Calculated properties

| compound | system | functional | spin population summed over all Hf atoms [electrons] | spin population summed over all La atoms [electrons] | spin population summed over all Nb atoms [electrons] | spin population summed over all O atoms [electrons] |
|---|---|---|---|---|---|---|
| monoclinic hafnium oxide | lanthanum–niobium complex (La_Hf–Nb_Hf), spin-1 center in the +2 charge state, symmetry close to C1 | HSE06 | -0.07 | 0.03 | 0.00 | 2.04 |